Simulation summary

Calculations on orthorhombic La2CoO4 in Cmce with HSE06 yield a calculated bandgap energy of 3.31 eV.